Calculated properties

Q: What does r²SCAN give for Ac3Pt4Si2 [C2/m]?
A: The Re εr at 633 nm wavelength is -6.6 and the imaginary part of the relative permittivity at 633 nm is 14.

Task: estimate the r²SCAN result for Zr2Ru [Cmcm].
Answer: Re εr at 633 nm wavelength 0.16 and imaginary part of the relative permittivity at 633 nm 29

Task: estimate the r²SCAN result for Ag3Sc3AlSe8 [R-3m].
Answer: Re εr at 633 nm wavelength 9.4 and imaginary part of the relative permittivity at 633 nm 1.2

Q: What does r²SCAN give for HfTa14Nb [Cmmm]?
A: The Re εr at 633 nm wavelength is -6.0 and the imaginary part of the relative permittivity at 633 nm is 6.5.

Q: What does r²SCAN give for Sc5RuGa4 [P4/mmm]?
A: The Re εr at 633 nm wavelength is 0.45 and the imaginary part of the relative permittivity at 633 nm is 28.

Task: estimate the r²SCAN result for RhPd2Sn4 [R-3m].
Answer: Re εr at 633 nm wavelength -1.2 and imaginary part of the relative permittivity at 633 nm 21

Q: What does r²SCAN give for ScIr2Al2 [P4/mbm]?
A: The Re εr at 633 nm wavelength is -3.1 and the imaginary part of the relative permittivity at 633 nm is 14.

Q: What does r²SCAN give for Y4CNS2 [P2/m]?
A: The Re εr at 633 nm wavelength is 6.5 and the imaginary part of the relative permittivity at 633 nm is 2.5.

Task: estimate the r²SCAN result for Pd3Ag5 [Cmmm].
Answer: Re εr at 633 nm wavelength -5.6 and imaginary part of the relative permittivity at 633 nm 13

Task: estimate the r2SCAN+rVV10 result for Ta2Te2Se [C2/m].
Answer: Re εr at 633 nm wavelength 12 and imaginary part of the relative permittivity at 633 nm 9.3

Q: What does r²SCAN give for Ni2RhBi4 [C2/m]?
A: The Re εr at 633 nm wavelength is -5.2 and the imaginary part of the relative permittivity at 633 nm is 20.

Task: estimate the r²SCAN result for YbIn2P2 [R-3m].
Answer: Re εr at 633 nm wavelength 12 and imaginary part of the relative permittivity at 633 nm 3.7